{"compound": "orthorhombic La₃Al₂Sn₂", "space_group": "Immm", "method": "DFT-r2SCAN", "magnetization M [μB per atom]": 0.00}